Crystal, Symmetry, Method, Hole effective mass mh* harmonically averaged over directions [mₑ]
tetragonal Hf2Pt2GaBi, I-42d, DFT-r2SCAN, 0.342